First-principles data

[hybrid DFT (HSE06)] Li2RbBrCl2 [Immm], +0.8% uniaxial strain along [010]: electron effective mass m* = 0.40 mₑ
[DFT (r2SCAN)] MgGaInO4 [R3m], -1.6% biaxial strain in the (0001) plane: electron effective mass m* = 0.27 mₑ